Computed values

[Ru(C2F3O2)(H2O)5]²⁺(aq), octahedral, doublet, ligand bound by 1 carboxyl O; ligand, in any protonation state: trifluoroacetate
functional: ωB97M-V/SMD//B3LYP-D4 with 12 explicit outer waters
Σq_IAO(outer H2O): 0.80 e

the gas-phase dissociative ionization e⁻ + TeCl(NH2) → Te(NH2) + Cl⁺ + 2 e⁻
functional: ωB97M-V//ωB97X-D3(BJ)
remark: not checked against measurements
thermochemical threshold at 0 K: 15.74 eV

Ir (Fm-3m), P trapped at a vacancy, P next to 12 Ir, including the vacancy's formation, P taken from PH3 with release of H2
functional: r2SCAN+rVV10 on rescaled r2SCAN geometries
remark: not checked against measurements
solution energy E_sol excluding zero-point energy: 1.13 eV
solution energy with zero-point vibrational energy (ZPVE) evaluated at the r2SCAN level: 0.92 eV

indium antimonide (F-43m), tin replacing indium at the intrinsic stacking fault on the (111) plane, in the q = +1 charge state
functional: HSE06 on r2SCAN geometries (VASP)
remark: not checked against measurements; uncertain by about 0.005 eV from the potential step across the fault
dopant segregation energy at the site closest to the fault plane, taken from the side of the polar fault with the lower dopant energy, negative values meaning segregation is favored: -0.002 eV

gas-phase reaction SnH3(SMe) → SnH3 + SMe
functional: a collision-limit estimate on CCSD(T)//PBE0-D3(BJ)
remark: not checked against measurements
log10 k∞ (s⁻¹), upper bound, 200 °C: -13.6
log10 k∞ (s⁻¹), upper bound, 300 °C: -8.1
log10 k∞ (s⁻¹), upper bound, 400 °C: -4.3

Ir on Pt's site beside a vacancy of Se in free-standing monolayer 1T-PtSe2
functional: dielectric-dependent range-separated hybrid r2SCAN
remark: such values missed their lab check
(1+/0) defect level above the top of the valence band: 0.49 eV
(1+/0) defect level below the bottom of the conduction band: 1.98 eV
Fermi-level position of the +1/0 charge-state transition, with the vacuum level as zero: -5.95 eV
(0/1-) defect level above the top of the valence band: 1.45 eV
(0/1-) defect level below the bottom of the conduction band: 1.02 eV
Fermi-level position of the 0/-1 charge-state transition, with the vacuum level as zero: -4.99 eV

silyl-transfer reaction PtCl2(CO)2 + SiH4 → Pt(SiH3)Cl(CO)2 + HCl in the gas phase
functional: PBE0-D3(BJ)//ωB97X-D3(BJ)
remark: not checked against measurements
ΔHTS (298 K, singlet, step 1 of 2, vs. separated reactants): 97.8 kJ mol⁻¹

reaction PhEt* → cyclo[C(CHCH3)CHCHCHCHCH]* + H* on Mo(321), PhEt: ethylbenzene
functional: RPBE//rev-vdW-DF2
remark: not checked against measurements
reaction energy with each species adsorbed separately: -0.80 eV

amorphous-phase InGaZnO4, O atom (bonded to 1 In, 2 Ga and 1 Zn; 3.55 Å from the defect) at interstitial H (charge -1; as a hydroxyl; nearest metals Zn at 2.3 Å, Ga at 2.3 Å, In at 2.6 Å, Ga at 2.7 Å and Ga at 3.2 Å)
functional: HSE06 on r2SCAN geometries
remark: such values missed their lab check; a learned potential made the glass; it may ionize in a larger cell; metals trap two of the electrons, and in HSE06 such forms are almost never as stable as charge +1; includes a lasting rearrangement of the glass; the sign means little, as η is near 1
¹⁷O C_Q: 3.34 MHz

Ir_2 cluster on α-cristobalite SiO2(101) (4.9 Si-H/nm²), putative global minimum, including any reaction with the surface
functional: GGA-PBEsol
remark: the same calculation in r2SCAN+rVV10 missed its lab check; may include a change of the surface itself; it reacts with the surface, and a lower structure may well be missing
energy released per atom when isolated adatoms aggregate into the cluster (positive if exothermic): 1.34 eV

amorphous Al2O3 with 7.2 OH per 100 Å² of surface, bis(ethylcyclopentadienyl)ruthenium adsorbed on a full inhibitor layer of butylphosphonic acid (bound by BuPO3H2 + OH* → PC4H10O3* + H2O; 5.4 per nm²), less one molecule per cell,, A = 1.11 nm² per cell
functional: transition-state theory on HSE06-D3(BJ)//r2SCAN+rVV10
remark: not checked against measurements; one patch of a glass that a learned potential made; the reference layer relaxed to a lower form; the slab has a lower form; with estimated vibrations
kB T² d ln k_des/dT for molecular desorption at 250 °C: 0.70 eV
decadic logarithm of the molecular desorption rate constant in s⁻¹ at 150 °C: 9.9
decadic logarithm of the molecular desorption rate constant in s⁻¹ at 250 °C: 11.5
decadic logarithm of the molecular desorption rate constant in s⁻¹ at 350 °C: 12.6

Si dangling bond back-bonded to two Si and one O near the HfO2/Si(001) interface, 0.6 Å into the Si from interface 2, the lower (001) face of Si against HfO2, total charge 0, reaction: Si-H + H′2 → Si-H′ + HH′
functional: RPBE
remark: one path at one site in one model; the same calculation in HSE06 missed its lab check
transition-state energy relative to the isolated neutral passivated site and gas-phase H2: 2.40 eV

silicon, Mn in an interstitial position (Mn_i), charge 0, spin 3/2, about C3v symmetry, nucleus: Si with 4 Si at 2.32 to 2.35 Å, 4.8 Å from the atom with the most spin
functional: HSE
remark: the isotropic part lacks core polarization
²⁹Si a_iso: -7.71 MHz
²⁹Si anisotropic hyperfine parameter b (with A∥ = a + 2b): -1.00 MHz

the reaction CpH* → (Cp)* + H* on Ru(10-11)
functional: r2SCAN+rVV10//rev-vdW-DF2
remark: not checked against measurements
reaction energy with each species adsorbed separately: -0.70 eV

reaction SiH2(OH)-SiF3 + HF (Si-Si cleavage, aqueous, Si cluster model), 3 added explicit waters, c(etchant) = 1 mol/L, along the associative path
functional: ωB97M-V/C-PCM//B3LYP-D4
remark: this method missed its lab check; the change with temperature is unreliable
log10 k (Eyring, per bond, k in s⁻¹, 80 °C, 1 M etchant): 5.0

amorphous In-Ga-Zn oxide (In:Ga:Zn = 3:1:2), H atom (neighbours In at 1.92 Å (which has 5 O), In at 2.02 Å (5 O), In at 2.34 Å (5 O); nearest O at 2.64 and 2.82 Å) at an O vacancy holding one H (charge +1; as H on metal; the missing O was bonded to 3 In; nearest metals In at 2.0 Å, In at 2.0 Å, In at 2.2 Å, Ga at 3.5 Å and Zn at 3.7 Å)
functional: r²SCAN
remark: such values missed their lab check, which had only other elements; a learned potential made the glass
²H C_Q: 0.043 MHz
electric-field-gradient (EFG) asymmetry η: 0.58